Calculated properties

Crystal & Space group & System & Theory & Result \\
\hline
GaAlNP & No. 8 & substitutional tellurium on the phosphorus site (site 2 of 3), 1 in 9 & r2SCAN & lattice constant a 13.23 Å; lattice constant b 3.531 Å; lattice constant c 8.292 Å; mean distance from the doped site to its 4 nearest neighbours 2.550 Å; change in volume per atom 2.821 % \\
Y$_{2}$SSe$_{2}$ & No. 63 & - & r2SCAN & lattice constant a 3.970 Å; lattice constant b 13.07 Å; lattice constant c 9.533 Å \\
lanthanum aluminum oxide (La$_{3}$AlO) & No. 63 & - & r2SCAN & lattice constant a 3.873 Å; lattice constant b 13.06 Å; lattice constant c 10.24 Å; density 5.899 g/cm³; mean distance to the nearest neighbour 2.723 Å; shortest distance between two atoms 2.585 Å \\
KLaSiSe$_{4}$ & No. 4 & substitutional bismuth on the silicon site, 1 in 4 & r2SCAN & lattice constant a 7.025 Å; lattice constant b 7.170 Å; lattice constant c 9.052 Å; mean distance from the doped site to its 4 nearest neighbours 2.684 Å; change in volume per atom 4.026 % \\
barium molybdenum oxide (Ba$_{3}$MoO$_{6}$) & No. 12 & substitutional strontium on the barium site (6-fold site), 1 in 12 & r2SCAN & lattice constant a 10.49 Å; lattice constant b 6.087 Å; lattice constant c 6.263 Å; mean distance from the doped site to its 6 nearest neighbours 2.472 Å; change in volume per atom -1.653 % \\
KBaHgSb & F-43m & - & r2SCAN & lattice constant a 8.319 Å \\
InGaAsSb & No. 156 & substitutional mercury on the gallium site, 1 in 9 & PBEsol & lattice constant a 4.307 Å; lattice constant c 7.134 Å; mean distance from the doped site to its 4 nearest neighbours 2.712 Å; change in volume per atom 0.770 % \\
Li$_{2}$MgGeTe$_{4}$ & No. 82 & substitutional iodine on the tellurium site, 1 in 16 & HSE06 & lattice constant a 6.440 Å; lattice constant c 12.26 Å; mean distance from the doped site to its 4 nearest neighbours 2.889 Å; change in volume per atom 1.388 % \\
CaAgAsO4 & Cmcm & Mo substituting for As, 1 in 4 & r2SCAN & lattice constant a 5.924 Å; lattice constant b 9.368 Å; lattice constant c 7.147 Å; mean distance from the doped site to its 4 nearest neighbours 1.818 Å; change in volume per atom 2.199 % \\
HfCoSi & Pnma & Al substituting for Co, 25% Al & r2SCAN & lattice constant a 6.401 Å; lattice constant b 3.803 Å; lattice constant c 7.247 Å; mean distance from the doped site to its 4 nearest neighbours 2.523 Å; change in volume per atom 3.390 % \\
monoclinic Rb4 S1 Se4 Te1 & Cm & - & HSE06 & lattice constant a 11.14 Å; lattice constant b 7.932 Å; lattice constant c 8.130 Å; density 3.780 g/cm³; mean distance to the nearest neighbour 2.807 Å; β of the conventional cell 91.87 ° \\
Y-Sc-Pd compound YScPd$_{2}$ & No. 225 & - & r2SCAN & lattice constant a 6.804 Å; density 7.312 g/cm³; mean distance to the nearest neighbour 2.946 Å; shortest distance between two atoms 2.946 Å \\
Zr-V-W compound Zr$_{2}$V$_{3}$W & No. 166 & - & r2SCAN & lattice constant a 5.334 Å; lattice constant c 12.39 Å \\
ordered In$_{0.125}$Ga$_{0.875}$P & No. 160 & substitutional tellurium on the phosphorus site (site 3 of 8), 1 in 24 & r2SCAN & lattice constant a 3.923 Å; lattice constant c 76.75 Å; mean distance from the doped site to its 4 nearest neighbours 2.676 Å; change in volume per atom 1.869 % \\
ZnS & P3m1 & Ge substituting for Zn (site 2 of 8), 4.17% Ge & HSE06 & lattice constant a 3.849 Å; lattice constant c 25.26 Å; mean distance from the doped site to its 4 nearest neighbours 2.580 Å; change in volume per atom 1.441 % \\
AuSbS$_{2}$ & No. 2 & substitutional hafnium on the antimony site, 1 in 8 & PBEsol & lattice constant a 4.100 Å; lattice constant b 9.015 Å; lattice constant c 11.16 Å; mean distance from the doped site to its 3 nearest neighbours 2.511 Å; change in volume per atom -5.656 % \\
chalcopyrite silver aluminum telluride & - & substitutional cobalt on the aluminum site, 1 in 8 & r2SCAN & lattice constant a 6.336 Å; lattice constant c 12.15 Å; mean distance from the doped site to its 4 nearest neighbours 2.566 Å; change in volume per atom -0.960 % \\
La-Ta-Ir compound LaTa$_{2}$Ir$_{2}$ & No. 139 & substitutional manganese on the iridium site, 1 in 10 & r2SCAN & lattice constant a 4.440 Å; lattice constant c 10.64 Å; mean distance from the doped site to its 5 nearest neighbours 2.528 Å; change in volume per atom -1.251 % \\
NiAs-type aluminum arsenide & - & substitutional germanium on the arsenic site, 1 in 36 & r2SCAN & lattice constant a 3.757 Å; lattice constant c 5.921 Å; mean distance from the doped site to its 6 nearest neighbours 2.638 Å; change in volume per atom 0.132 % \\
ordered Zr$_{0.25}$Ti$_{0.75}$V$_{2}$ & No. 156 & substitutional chromium on the vanadium site (site 1 of 4), 1 in 24 & r2SCAN & lattice constant a 5.131 Å; lattice constant c 7.940 Å; mean distance from the doped site to its 6 nearest neighbours 2.418 Å; change in volume per atom -0.325 % \\
V-Mo compound V$_{4}$Mo$_{5}$ & No. 12 & - & r2SCAN & lattice constant a 9.326 Å; lattice constant b 4.306 Å; lattice constant c 7.974 Å \\
strontium magnesium iodide (SrMg$_{2}$I$_{6}$) & No. 12 & - & HSE06+D3 & lattice constant a 18.68 Å; lattice constant b 4.330 Å; lattice constant c 9.036 Å; density 4.186 g/cm³; mean distance to the nearest neighbour 2.958 Å; β of the conventional cell 103.0 ° \\
Zr$_{3}$AlC$_{2}$ MAX phase & - & substitutional boron on the carbon site, 1 in 16 & r2SCAN & lattice constant a 3.342 Å; lattice constant c 19.97 Å; mean distance from the doped site to its 6 nearest neighbours 2.366 Å; change in volume per atom 0.599 % \\
PdCl2 & - & sheet & HSE06 & lattice constant a 4.121 Å; lattice constant b 6.402 Å; height between the outermost atoms 2.617 Å \\
wolframite-type ScTaO4 & P2/c & Mo substituting for Ta, 1 in 4 & r2SCAN & lattice constant a 4.815 Å; lattice constant b 5.677 Å; lattice constant c 5.086 Å; mean distance from the doped site to its 6 nearest neighbours 1.986 Å; change in volume per atom -0.548 % \\
La3Ru2Sn7 & P2/m & Al substituting for Sn (site 2 of 4), 1 in 14 & r2SCAN & lattice constant a 4.697 Å; lattice constant b 4.722 Å; lattice constant c 14.10 Å; mean distance from the doped site to its nearest neighbour 2.399 Å; change in volume per atom -0.943 % \\
lead cadmium sulfide (Pb$_{3}$CdS$_{4}$) & No. 44 & - & HSE06 & lattice constant a 4.035 Å; lattice constant b 8.298 Å; lattice constant c 12.48 Å; density 6.850 g/cm³; mean distance to the nearest neighbour 2.680 Å; shortest distance between two atoms 2.590 Å \\
ZnSnPAs & No. 24 & - & r2SCAN & lattice constant a 5.745 Å; lattice constant b 5.771 Å; lattice constant c 11.54 Å \\
Pd-Cu-Al compound Pd$_{2}$CuAl$_{3}$ & No. 123 & - & r2SCAN & lattice constant a 3.030 Å; lattice constant c 9.011 Å; density 7.173 g/cm³; mean distance to the nearest neighbour 2.607 Å; shortest distance between two atoms 2.589 Å \\
Co-Au-Sn compound CoAuSn$_{4}$ & No. 123 & - & r2SCAN & lattice constant a 4.479 Å; lattice constant c 6.623 Å; density 9.133 g/cm³; mean distance to the nearest neighbour 2.733 Å; shortest distance between two atoms 2.706 Å \\
Ca2Pt3InGa4 & C222 & Zn substituting for Ga (site 1 of 3), 1 in 12 & r2SCAN & lattice constant a 5.948 Å; lattice constant b 5.972 Å; lattice constant c 10.99 Å; mean distance from the doped site to its 4 nearest neighbours 2.559 Å; change in volume per atom -0.158 % \\
Mn-Fe-Pd compound MnFe$_{5}$Pd$_{2}$ & No. 65 & substitutional cadmium on the palladium site, 1 in 8 & r2SCAN & lattice constant a 8.367 Å; lattice constant b 8.489 Å; lattice constant c 3.000 Å; mean distance from the doped site to its 14 nearest neighbours 2.781 Å; change in volume per atom 0.858 % \\